When FeCo2Sn3 (space group Cmmm, orthorhombic) is calculated with PBE, the electronic DOS in a window of about ±0.2 eV centered on the Fermi energy is 1.010 states/eV per atom, the spin polarization near the Fermi level is -58.72 % and the largest atomic spin magnetic moment is 1.437 Bohr magnetons.